Within r2SCAN meta-GGA, the (11-20) surface of rhombohedral KO3Br (space group R3m, rhombohedral) (17.8 Å slab) is found to have an electron affinity of 2.3 eV. Within PBE+D3(BJ), a 2D form of monoclinic MoW2S3Se3 (space group Cm, monoclinic) (N = 2 layers) (remark: doubtful) is found to have an electron affinity of 3.6 eV. The (10-10) surface of 2H delafossite CuGaO2 (10.5 Å slab) was studied in r2SCAN+D3(BJ)-ATM, where its electron affinity equals 4.0 eV. Within LAK, a substitutional Si dopant (Si_C) in a sheet of carbon (Si doping level: 3.12%) (remark: doubtful) is found to have an electron affinity of 4.3 eV. A (010) film of ZrSiN2F2 (about 7 Å thick (on the ordered crystal's own axes)) was studied in r2SCAN meta-GGA, where its electron affinity equals 3.0 eV. The (1 0 0) surface of alpha-cadmium sulfate (9.9 Å slab) was studied in r2SCAN+D4, where its electron affinity equals 4.6 eV. Within HSE06@PBE, the (11-20) surface of rhombohedral PbBaSSe (space group R3m, rhombohedral) (4.5 Å slab) is found to have an electron affinity of 1.7 eV. Within DFT-LDA, the (110) surface of CsBrF (space group I4/mmm) (9.1 Å film) is found to have an electron affinity of 3.4 eV. Within r2SCAN+rVV10, a 2D form of 3R-molybdenum diselenide (space group R3m, rhombohedral) (N = 3 layers) (remark: doubtful) is found to have an electron affinity of 4.2 eV. The (110) surface of SrCaSbI (space group P4/mmm) (9.9 Å film) was studied in PBE+D4, where its electron affinity equals 3.1 eV. Within PBE+D3(BJ), a 2D form of rhombohedral cadmium chloride (space group R-3m, rhombohedral) (N = 2 layers) is found to have an electron affinity of 4.2 eV. Within HSE06 hybrid DFT, the (1 0 0) surface of theta-alumina (11.5 Å slab) is found to have an electron affinity of 2.0 eV. In the lab, Al2O3 (amorphous) shows an electron affinity of 3 eV.